Q: What does SevenNet-l3i5 (machine-learned potential) give for Sr₃Ga₂Cu₂O₅Se₂ [I4/mmm, no. 139] (under uniaxial strain of -0.5% in the [100] direction)?
A: The elastic strain energy is 0.092 meV/atom and the tension-positive uniaxial stress is -0.376 GPa.